DFT results

With r²SCAN, we obtain for Cu8Ga7RhO16 in P1 (remark: the magnetic order is undecided) a largest atomic magnetic moment of 0.73 μ_B, a net magnetization of 0.06 T and an energy advantage of parallel spin alignment over the best alternative arrangement of -1 meV per magnetic atom.
Calculations on MnOCl in P21/m with r²SCAN+rVV10 yield a largest atomic magnetic moment of 3.23 μ_B, a net magnetization of 0.00 T and an energy advantage of parallel spin alignment over the best alternative arrangement of -51 meV per magnetic atom.